DFT results

[r2SCAN meta-GGA] CrY6Ge2S14(011) slab (space group P1, #1), top layer S, then S and Y, from the bulk band edges: electron affinity χ = 3.76 eV
[r2SCAN meta-GGA] hexagonal Mn3Ge (space group P63/mmc), dilute Al solute (remark: it replaces Ge; with a chemical potential of -0.48 eV for the replaced atom): solution enthalpy referenced to the pure solute element = -0.68 eV
[r2SCAN meta-GGA] DyAsTe(102) slab (space group Pnma, #62), top layer As, then Te: E_vac − E_F = 4.50 eV
[r2SCAN+U] Mn2VO3(PO4) (space group Cm), (010) surface, ending in Mn over O: sphere-integrated magnetic moment of the topmost manganese atoms = 4.03 μB
[r2SCAN meta-GGA] Al2Ti5C3 (space group R-3m, #166), isolated Zr solute atom (remark: it replaces Ti): solution energy E_sol at solute saturation = 0.56 eV, volume change of the host lattice = 5.7 Å³ per solute atom
[r2SCAN meta-GGA] InCa6O8(110) slab (space group Fm-3m, #225), top layer 2 O, then 4 Ca and, on the other side, top layer Ca2InO4, then 2 O: average surface energy = 1.41 J/m², mean tensile surface stress averaged over in-plane directions = 0.7 N/m
[r2SCAN+rVV10] InSr3O(100) slab (space group Pm-3m, #221), top layer Sr2O, then SrIn and, on the other side, top layer SrIn, then Sr2O: average surface energy = 0.73 J/m², mean tensile surface stress averaged over in-plane directions = 0.9 N/m
[r2SCAN with HSE06 band edges] Mo4ThRb4O16 (space group C2/c, #15), N-for-O substitution, 8f (0.06, 0.44, 0.37), growth conditions giving the lowest defect formation energy (remark: further charges may be stable): E_form (E_F at midgap) = 2.94 eV